Simulation summary

Ga₂Al₂CaO₇ (space group P-1) by WC (remark: doubtful: it includes the strain energy of another functional's geometry) → mixing energy relative to CaGa₄O₇ and CaAl₄O₇ in the C2/c structure 3.488 meV atom⁻¹